Crystal  Method  Result
AlGaP (81.25% Al)/InGaP (68.75% In) heterostructure (substrate: AlAs0.375P0.625(001))  HSE06+SOC  CBM of the second layer relative to the first layer 0.208 eV; VBM of the first layer relative to the second layer -0.581 eV; calculated Eg(first layer) 2.085 eV; calculated Eg(second layer) 1.712 eV
LaMg3(100) (Fm-3m)/Ga(001) (Cmce) interface  r2SCAN+rVV10  ideal work of separation (W_sep) 2.04 J/m^2; closest atomic contact across the interface 2.80 Å; CPD -1.03 eV